Computed values

Calculations on an O atom (bonded to 3 In and 1 Ga; 3.19 Å from the defect) at an O vacancy (charge +2; the missing O was bonded to 3 In and 1 Zn; nearest metals In at 2.1 Å, Zn at 2.1 Å, In at 2.3 Å, In at 2.7 Å and In at 3.3 Å) in amorphous multicomponent oxide with In, Ga and Zn cations in a mole ratio of 2:1:2 with r²SCAN (remark: not checked against measurements; a learned potential made the glass; without the cell's charged background, about 0.2 eV higher per unit of positive charge; with the core hole its sign may differ) yield a ΔE_B(O 1s, initial state) with respect to the pristine-film O average of 0.52 eV and a defect-induced initial-state shift in the O 1s binding energy of the same atom of 0.21 eV.

With r²SCAN, we obtain for an O atom (bonded to 3 In; 2.99 Å from the defect) at interstitial H (charge -1; as a hydroxyl; nearest metals In at 2.4 Å, In at 2.7 Å, In at 2.7 Å, In at 2.7 Å and In at 2.8 Å) in amorphous In-Zn oxide (In:Zn = 5:1) (remark: not checked against measurements; a learned potential made the glass; it may ionize in a larger cell; metals trap two of the electrons, and in HSE06 such forms are almost never as stable as charge +1; without the cell's charged background, about 0.2 eV higher per unit of positive charge; with the core hole its sign may differ) a ΔE_B(O 1s, initial state) with respect to the pristine-film O average of -0.20 eV and a defect-induced initial-state shift in the O 1s binding energy of the same atom of -0.21 eV.

With r²SCAN, we obtain for an O atom (bonded to 3 In and 1 Zn; 3.26 Å from the defect) at an O vacancy (charge 0; the missing O was bonded to 2 Ga and 3 Zn; nearest metals Zn at 1.7 Å, Ga at 1.7 Å, Ga at 2.3 Å, Zn at 2.4 Å and Zn at 2.5 Å) in amorphous InGaZnO4 of low density (5.53 g/cm³) (remark: not checked against measurements; a learned potential made the glass; with the core hole its sign may differ) a ΔE_B(O 1s, initial state) with respect to the pristine-film O average of 0.19 eV and a defect-induced initial-state shift in the O 1s binding energy of the same atom of 0.11 eV.

Calculations on an O atom (bonded to 3 In; 3.05 Å from the defect) at an O vacancy holding two H (charge 0; as two H on metals; the missing O was bonded to 1 In and 2 Ga; nearest metals Ga at 1.9 Å, Ga at 2.0 Å, In at 2.2 Å, In at 3.5 Å and Ga at 3.7 Å) in a-InGaO (In:Ga = 1:1) with r²SCAN (remark: not checked against measurements; a learned potential made the glass; with the core hole its sign may differ) yield a ΔE_B(O 1s, initial state) with respect to the pristine-film O average of -0.28 eV and a defect-induced initial-state shift in the O 1s binding energy of the same atom of 0.09 eV.

With r²SCAN, we obtain for an O atom (bonded to 1 In, 1 Ga and 1 Zn; 2.63 Å from the defect) at an O vacancy holding one H (charge +1; as H on metal; the missing O was bonded to 1 In, 1 Ga and 2 Zn; nearest metals Ga at 1.7 Å, Zn at 2.1 Å, Zn at 2.3 Å, In at 2.8 Å and Ga at 3.5 Å) in amorphous In-Ga-Zn oxide (In:Ga:Zn = 1:3:2) (remark: not checked against measurements; a learned potential made the glass; without the cell's charged background, about 0.2 eV higher per unit of positive charge; with the core hole its sign may differ) a ΔE_B(O 1s, initial state) with respect to the pristine-film O average of 0.04 eV and a defect-induced initial-state shift in the O 1s binding energy of the same atom of 0.48 eV.

With r²SCAN, we obtain for an O atom (bonded to 1 Ga and 3 Zn; 3.00 Å from the defect) at an O vacancy (charge +2; the missing O was bonded to 1 In, 1 Ga and 2 Zn; nearest metals Ga at 1.9 Å, In at 2.4 Å, Zn at 2.4 Å, Zn at 2.9 Å and Zn at 3.0 Å) in amorphous In-Ga-Zn oxide (In:Ga:Zn = 3:1:2) (remark: not checked against measurements; a learned potential made the glass; includes a lasting rearrangement of the glass; without the cell's charged background, about 0.2 eV higher per unit of positive charge; with the core hole its sign may differ) a ΔE_B(O 1s, initial state) with respect to the pristine-film O average of 0.66 eV and a defect-induced initial-state shift in the O 1s binding energy of the same atom of 0.27 eV.

With r²SCAN, we obtain for an O atom (bonded to 1 In and 2 Ga; to 2 In and 2 Ga without the defect; 3.77 Å from the defect) at an O vacancy holding two H (charge +2; as one H on metal and a hydroxyl; the missing O was bonded to 1 In and 2 Ga; nearest metals Ga at 1.8 Å, In at 2.1 Å, Ga at 2.2 Å, In at 3.3 Å and Ga at 3.6 Å) in amorphous In-Ga oxide (In:Ga = 1:2) (remark: not checked against measurements; a learned potential made the glass; the structure isn't a minimum in HSE06; without the cell's charged background, about 0.2 eV higher per unit of positive charge; with the core hole its sign may differ) a ΔE_B(O 1s, initial state) with respect to the pristine-film O average of -0.30 eV and a defect-induced initial-state shift in the O 1s binding energy of the same atom of 0.10 eV.

Calculations on an O atom (bonded to 3 In and 1 Zn; 3.59 Å from the defect) at interstitial H (charge -1; as H on metal; nearest metals Ga at 1.6 Å, Ga at 2.0 Å, Zn at 2.6 Å, Zn at 3.1 Å and In at 3.3 Å) in amorphous multicomponent oxide with In, Ga and Zn cations in a mole ratio of 2:1:3 with r²SCAN (remark: not checked against measurements; a learned potential made the glass; usually not the lowest form at this charge; without the cell's charged background, about 0.2 eV higher per unit of positive charge; with the core hole its sign may differ) yield a ΔE_B(O 1s, initial state) with respect to the pristine-film O average of -0.22 eV and a defect-induced initial-state shift in the O 1s binding energy of the same atom of -0.04 eV.

With r²SCAN, we obtain for an O atom (neighbours In at 2.05 Å (which has 4 O), In at 2.14 Å (4 O), In at 2.24 Å (6 O), In at 2.51 Å (6 O); 1.92 Å from the defect) at an O vacancy holding one H (charge -1; as H on metal; the missing O was bonded to 3 In; nearest metals In at 1.8 Å, In at 1.9 Å, In at 2.2 Å, In at 3.5 Å and In at 3.5 Å) in In2O3 (amorphous) (remark: not checked against measurements; a learned potential made the glass; it may ionize in a larger cell; metals trap two of the electrons, and in HSE06 such forms are almost never as stable as charge +1; without the cell's charged background, about 0.2 eV higher per unit of positive charge; with the core hole its sign may differ) a ΔE_B(O 1s, initial state) with respect to the pristine-film O average of -0.03 eV and a defect-induced initial-state shift in the O 1s binding energy of the same atom of 0.47 eV.

With r²SCAN, we obtain for an O atom (bonded to 1 In, 1 Ga and 1 Zn; 3.54 Å from the defect) at an O vacancy holding one H (charge -1; as H on metal; the missing O was bonded to 2 In and 1 Ga; nearest metals Ga at 1.6 Å, In at 1.9 Å, In at 2.3 Å, In at 3.2 Å and Zn at 3.3 Å) in amorphous multicomponent oxide with In, Ga and Zn cations in a mole ratio of 1:2:1 (remark: not checked against measurements; a learned potential made the glass; metals trap two of the electrons, and in HSE06 such forms are almost never as stable as charge +1; without the cell's charged background, about 0.2 eV higher per unit of positive charge; with the core hole its sign may differ) a ΔE_B(O 1s, initial state) with respect to the pristine-film O average of -0.39 eV and a defect-induced initial-state shift in the O 1s binding energy of the same atom of -0.01 eV.

With r²SCAN, we obtain for an O atom (bonded to 3 Ga; 3.12 Å from the defect) at an O vacancy holding one H (charge -1; as H on metal; the missing O was bonded to 3 Ga; nearest metals Ga at 1.3 Å, Ga at 1.6 Å, Ga at 2.6 Å, Ga at 3.5 Å and Ga at 3.5 Å) in amorphous Ga2O3 (remark: not checked against measurements; a learned potential made the glass; metals trap two of the electrons, and in HSE06 such forms are almost never as stable as charge +1; without the cell's charged background, about 0.2 eV higher per unit of positive charge; with the core hole its sign may differ) a ΔE_B(O 1s, initial state) with respect to the pristine-film O average of 0.09 eV and a defect-induced initial-state shift in the O 1s binding energy of the same atom of -0.25 eV.

With r²SCAN, we obtain for an O atom (bonded to 1 Ga and 3 Zn; 2.96 Å from the defect) at an O vacancy (charge 0; the missing O was bonded to 1 In, 1 Ga and 1 Zn; nearest metals In at 1.9 Å, Zn at 2.0 Å, Ga at 2.0 Å, Zn at 3.2 Å and Zn at 3.3 Å) in amorphous multicomponent oxide with In, Ga and Zn cations in a mole ratio of 1:1:4 (remark: not checked against measurements; a learned potential made the glass; it may ionize in a larger cell; with the core hole its sign may differ) a ΔE_B(O 1s, initial state) with respect to the pristine-film O average of 0.91 eV and a defect-induced initial-state shift in the O 1s binding energy of the same atom of 0.28 eV.

Calculations on an O atom (bonded to 4 In; 3.58 Å from the defect) at interstitial H (charge -1; as a hydroxyl; nearest metals Ga at 2.4 Å, Ga at 2.5 Å, In at 2.7 Å, Ga at 2.8 Å and In at 3.0 Å) in a-InGaO (In:Ga = 3:1) with r²SCAN (remark: not checked against measurements; a learned potential made the glass; it may ionize in a larger cell; metals trap two of the electrons, and in HSE06 such forms are almost never as stable as charge +1; includes a lasting rearrangement of the glass; without the cell's charged background, about 0.2 eV higher per unit of positive charge; with the core hole its sign may differ) yield a ΔE_B(O 1s, initial state) with respect to the pristine-film O average of 0.08 eV and a defect-induced initial-state shift in the O 1s binding energy of the same atom of -0.31 eV.

With r²SCAN, we obtain for an O atom (bonded to 2 In and 1 Ga; 3.73 Å from the defect) at an O vacancy holding two H (charge +2; as one H on metal and a hydroxyl; the missing O was bonded to 2 In and 2 Zn; nearest metals In at 2.0 Å, Zn at 2.2 Å, In at 2.4 Å, Zn at 2.7 Å and Zn at 3.1 Å) in amorphous In-Ga-Zn oxide (In:Ga:Zn = 3:1:1) (remark: not checked against measurements; a learned potential made the glass; without the cell's charged background, about 0.2 eV higher per unit of positive charge; with the core hole its sign may differ) a ΔE_B(O 1s, initial state) with respect to the pristine-film O average of 0.47 eV and a defect-induced initial-state shift in the O 1s binding energy of the same atom of 0.21 eV.

Calculations on an O atom (bonded to 3 In and 1 Zn; to 2 In and 1 Zn without the defect; 3.82 Å from the defect) at an O vacancy holding one H (charge -1; as H on metal; the missing O was bonded to 3 In and 1 Zn; nearest metals Zn at 1.6 Å, In at 2.1 Å, In at 2.2 Å, In at 3.6 Å and In at 3.7 Å) in amorphous In-Ga-Zn oxide (In:Ga:Zn = 4:1:1) with r²SCAN (remark: not checked against measurements; a learned potential made the glass; it may ionize in a larger cell; metals trap two of the electrons, and in HSE06 such forms are almost never as stable as charge +1; includes a lasting rearrangement of the glass; without the cell's charged background, about 0.2 eV higher per unit of positive charge; with the core hole its sign may differ) yield a ΔE_B(O 1s, initial state) with respect to the pristine-film O average of -0.24 eV and a defect-induced initial-state shift in the O 1s binding energy of the same atom of 0.21 eV.

With r²SCAN, we obtain for an O atom (bonded to 1 In, 1 Ga and 2 Zn; 3.00 Å from the defect) at an O vacancy holding two H (charge 0; as two H on metals; the missing O was bonded to 1 In, 1 Ga and 2 Zn; nearest metals Ga at 1.8 Å, Zn at 1.8 Å, Zn at 2.5 Å, In at 2.9 Å and Zn at 3.5 Å) in amorphous multicomponent oxide with In, Ga and Zn cations in a mole ratio of 1:3:6 (remark: not checked against measurements; a learned potential made the glass; includes a lasting rearrangement of the glass; with the core hole its sign may differ) a ΔE_B(O 1s, initial state) with respect to the pristine-film O average of 0.84 eV and a defect-induced initial-state shift in the O 1s binding energy of the same atom of 0.32 eV.